{"formula": "aqueous reaction H3PO4 + H10O7Si5 (SMILES O[Si]1(O)O[SiH2]O[SiH2]O[SiH2]O[SiH2]O1) → Si(OH)2(OP(O)(OH)2)(OSiH2OSiH2OSiH2OSiH2OH)", "case": "non-ionized species at 1 mol·L⁻¹ in pure water, solvent not modeled explicitly", "xc": "ωB97M-V/C-PCM//B3LYP-D4", "remark": "checked against only a few measurements", "change in Gibbs energy on reaction at 25 °C [kJ/mol]": 19.3}
{"formula": "reaction CH3C(O)OOH + GeH(GeH3)2(SiH3) → CH3COOH + GeH(GeH3)2(OSiH3) in aqueous solution", "case": "non-ionized species at 1 mol·L⁻¹ in pure water, solvent not modeled explicitly", "xc": "DLPNO-CCSD(T)/CBS//B3LYP-D4 plus ωB97M-V/SMD solvation", "remark": "checked against only a few measurements", "change in Gibbs energy on reaction at 25 °C [kJ/mol]": -420.8}
{"formula": "reaction H3PO4 + GeH(OH)(GeH3)2 → H2O + P(O)(OH)2(OGeH(GeH3)2) in water", "case": "non-ionized species at 1 mol·L⁻¹ in pure water, solvent not modeled explicitly", "xc": "ωB97M-V/C-PCM//B3LYP-D4", "remark": "checked against only a few measurements", "change in Gibbs energy on reaction at 25 °C [kJ/mol]": -3.6}
{"formula": "reaction HCl + Y(OH)2(OYF(OH)(H2O))(H2O) → YFCl(OH)(H2O) + Y(OH)3(H2O) in water", "case": "non-ionized species at 1 mol·L⁻¹ in pure water, solvent not modeled explicitly", "xc": "ωB97M-V/C-PCM//B3LYP-D4", "remark": "checked against only a few measurements", "change in Gibbs energy on reaction at 25 °C [kJ/mol]": -26.6}
{"formula": "the aqueous reaction H2O + SiHCl(SiH3)2 → HCl + SiH(OH)(SiH3)2", "case": "undissociated molecules at 1 mol/L in pure water, no explicit solvent", "xc": "ωB97M-V/C-PCM//B3LYP-D4", "remark": "checked against only a few measurements", "change in Gibbs energy on reaction at 25 °C [kJ/mol]": 10.4}
{"formula": "reaction HF + SiH(OH)(SiH3)2 → SiHF(OH)(SiH3) + SiH4 in aqueous solution", "case": "non-ionized species at 1 mol·L⁻¹ in pure water, solvent not modeled explicitly", "xc": "ωB97M-V/SMD//B3LYP-D4", "remark": "checked against only a few measurements; the continuum hydrates HF too weakly", "change in Gibbs energy on reaction at 25 °C [kJ/mol]": -144.6, "ΔE_elec of reaction [kJ/mol]": -139.3}
{"formula": "reaction CH3C(O)OOH + Si(OH)(SiH3)2(OSiH3) → CH3COOH + Si(OH)(SiH3)(OSiH3)2 in aqueous solution", "case": "non-ionized species at 1 mol·L⁻¹ in pure water, solvent not modeled explicitly", "xc": "PBE0-D3(BJ)/SMD//B3LYP-D4", "remark": "checked against only a few measurements", "change in Gibbs energy on reaction at 25 °C [kJ/mol]": -520.6}
{"formula": "reaction H2O2 + Zn(OH)(OZn(OH)(H2O)2)(H2O)2 → Zn(OH)(OOH)(H2O)2 + Zn(OH)2(H2O)2 in water", "case": "non-ionized species at 1 mol·L⁻¹ in pure water, solvent not modeled explicitly", "xc": "ωB97M-V/C-PCM//B3LYP-D4", "remark": "checked against only a few measurements", "change in Gibbs energy on reaction at 25 °C [kJ/mol]": 76.6}
{"formula": "the aqueous reaction Si(CH3)(OSiH3)3 + HCl → SiCl(CH3)(OSiH3)2 + SiH3(OH)", "case": "undissociated molecules at 1 mol/L in pure water, no explicit solvent", "xc": "PBE0-D3(BJ)/SMD//B3LYP-D4", "remark": "checked against only a few measurements", "change in Gibbs energy on reaction at 25 °C [kJ/mol]": 4.9}
{"formula": "reaction HCl + Ga(OH)2(OGaF(OH)(H2O))(H2O) → GaFCl(OH)(H2O) + Ga(OH)3(H2O) in water", "case": "non-ionized species at 1 mol·L⁻¹ in pure water, solvent not modeled explicitly", "xc": "PBE0-D3(BJ)/SMD//B3LYP-D4", "remark": "checked against only a few measurements", "change in Gibbs energy on reaction at 25 °C [kJ/mol]": -25.1}
{"formula": "aqueous reaction HOOCCOOH + In(OH)2(OIn(OH)2(H2O))(H2O) → In(OH)2(OC(O)(C(O)(OH)))(H2O) + In(OH)3(H2O)", "case": "non-ionized species at 1 mol·L⁻¹ in pure water, solvent not modeled explicitly", "xc": "ωB97M-V/SMD//B3LYP-D4", "remark": "checked against only a few measurements", "change in Gibbs energy on reaction at 25 °C [kJ/mol]": -10.2, "ΔE_elec of reaction [kJ/mol]": 7.6}
{"formula": "reaction H2O2 + GeH(GeH3)(SiH3)2 → H2O + GeH(SiH3)2(OGeH3) in aqueous solution", "case": "non-ionized species at 1 mol·L⁻¹ in pure water, solvent not modeled explicitly", "xc": "r²SCAN-D4/SMD//B3LYP-D4", "remark": "checked against only a few measurements", "change in Gibbs energy on reaction at 25 °C [kJ/mol]": -323.1}
{"formula": "reaction H2O + SiH(SiH3)2(SiH2OH) → SiH2(OH)2 + SiH2(SiH3)2 in aqueous solution", "case": "non-ionized species at 1 mol·L⁻¹ in pure water, solvent not modeled explicitly", "xc": "r²SCAN-D4/SMD//B3LYP-D4", "remark": "checked against only a few measurements", "change in Gibbs energy on reaction at 25 °C [kJ/mol]": -101.9}
{"formula": "reaction HF + [Si(OH)3(BH3)]⁻ → SiF(OH)3 + [BH4]⁻ in aqueous solution", "case": "non-ionized species at 1 mol·L⁻¹ in pure water, solvent not modeled explicitly", "xc": "ωB97M-V/SMD//B3LYP-D4", "remark": "ωB97M-V favors borates' fluorination far too much, to judge by measurements; the continuum hydrates HF too weakly", "change in Gibbs energy on reaction at 25 °C [kJ/mol]": -143.2, "ΔE_elec of reaction [kJ/mol]": -135.2}
{"formula": "reaction HCl + Ge(OH)2(SiH3)2 → GeCl(OH)2(SiH3) + SiH4 in aqueous solution", "case": "non-ionized species at 1 mol·L⁻¹ in pure water, solvent not modeled explicitly", "xc": "ωB97M-V/C-PCM//B3LYP-D4", "remark": "checked against only a few measurements", "change in Gibbs energy on reaction at 25 °C [kJ/mol]": -77.3}
{"formula": "the aqueous reaction H2O + SiCl(SiH3)3 → HCl + Si(OH)(SiH3)3", "case": "undissociated molecules at 1 mol/L in pure water, no explicit solvent", "xc": "DLPNO-CCSD(T)/CBS//B3LYP-D4 plus ωB97M-V/SMD solvation", "remark": "checked against only a few measurements", "change in Gibbs energy on reaction at 25 °C [kJ/mol]": 24.1}